NiPtGeSi (Pmn21), (100) surface, 5.4 Å thick film by PBE → surface energy 1.38 J/m2
Bi2Te3 (R-3m), atomically thin sheet, 1 ML by PBEsol+D3(BJ) → cleavage energy 0.82 J/m2